Calculated properties

- β-gallium oxide, point defect Co(Ga), on the Ga site with 6 O neighbours at a mean 2.00 Å, net spin 2 μB at charge 0 and 3 μB at charge -1, in a metastable form at charge 0: r2SCAN + one-dimensional multiphonon theory with HSE06 coupling (remark: a lower electronic state was found; other routes probably dominate; depends on where the coupling is taken; such values missed their lab check badly, and real capture can be far faster) direct multiphonon capture cross-section at 300 K (electron capture at charge 0) 1.4e-17 cm²
- bare tetragonal SrTiO3(001), TiO2-ended, ordered monolayer of the phosphonic acid C12H27O3P (R-PO(OH)2 → RPO3H* + H*, R = dodecyl, H* on a surface anion): rev-vdW-DF2 (remark: not checked against measurements; a small difference, which magnifies errors; at one density or more, a proton has passed between the heads, so the equation gives their average form) reaction energy per added molecule (on going from 3.30 to 4.95 per nm², negative if favourable) -2.1 eV
- reaction Ni(dmap)2* → Ni(dmap)* + dmap* on Ni/Si-terminated NiSi(111) precovered with 2.6 Si per nm², 1.54 nm² cell, dmap: 1-dimethylamino-2-propoxide: harmonic transition-state theory on rev-vdW-DF2 (remark: this method missed its lab check on clean surfaces' barriers; the path may rise further; only an estimate, as no saddle converged; may be too fast, as any rise to the separated fragments isn't counted) log10 of the forward rate constant in s⁻¹ (200 °C) 10.7, log10 of the forward rate constant in s⁻¹ (300 °C) 10.9, log10 of the forward rate constant in s⁻¹ (400 °C) 11.1, log10 of the reaction probability per collision from the gas (300 °C) 0.0
- protonolysis reaction Al(CH3)Cl2(g) + HCl(g) → AlCl3(g) + CH4(g): CCSD(T)//ωB97X-D3(BJ) (remark: the same calculation in ωB97M-V missed its lab check on activation energies) activation enthalpy at 298 K (from separated reactants, singlet path) 19.4 kJ/mol
- reconstructed amorphous Al2O3 with OH, plus 0.9 HCl per nm², recoil ejection of Cl from the surface, kick along the outward normal to the Cl atom, which has 1 Cl-Al bond to the surface and lies 0.34 Å below the highest atom, 1.11 nm² cell at 0 K, one trajectory after a recoil of 6.255 eV: r2SCAN molecular dynamics (remark: a learned potential made the glass) rise of the Cl (at 8.8 fs) 0.50 Å, rise of the Cl (at 19.3 fs) 1.04 Å, rise of the Cl (at 29.8 fs) 1.53 Å, rise of the Cl (at 41.8 fs) 2.03 Å, rise of the Cl (at 55.3 fs) 2.54 Å
- c-indium oxide, point defect Li(In), C2-symmetric In site, charge +1, 1 unpaired electron, no free-carrier scattering, 1e20 defects/cm³, 300 K, relaxation-time approximation: HSE06 (partly with r2SCAN force constants) + T-matrix and Boltzmann transport (remark: the same calculation in r2SCAN missed its lab check on dopants that give free carriers; the defect's scattering is probably a little low; leaves out scattering by the defect's spin or reorientation; rough, as an atom is too loosely held to be harmonic) phonon frequency (below which 50% of the heat is carried) 1.2 THz, phonon mean free path (below which 50% of the heat is carried) 160 nm
- bare monoclinic ZrO2(-111), reaction N2H4 → NHNH2* + H* (dissociative adsorption), 1.33 nm² cell: HSE06-D3(BJ)//r2SCAN+rVV10 calculated gap of the thin slab with its surface states (before the step) 5.25 eV, highest occupied level of the slab (before the step, relative to vacuum) -7.57 eV, lowest unoccupied level of the slab (before the step, relative to vacuum) -2.32 eV, calculated gap of the thin slab with its surface states (at the transition state) 4.80 eV, calculated gap of the thin slab with its surface states (with the products adsorbed) 4.44 eV
- HfO2:Be (Pca2₁, 3.12% cation-site substitution, 1.56% of O sites vacant for charge balance), clamped to the polar phase's (001) plane at 0% biaxial strain, in its own lowest orientation, one quasi-random Hf31BeO63 cell: HSE06 on r2SCAN+rVV10 geometries (remark: not checked against measurements) calculated band gap (counting any defect levels) 5.4 eV